Task: estimate the MACE-MPA-0 (machine-learned potential) result for InPt2 (#194) (biaxially strained by +2% in the (0001) plane, cell otherwise fixed).
Answer: E(ε) − E(0) 16.76 meV atom⁻¹ and mean in-plane stress σ∥ (positive = tensile) 7.234 GPa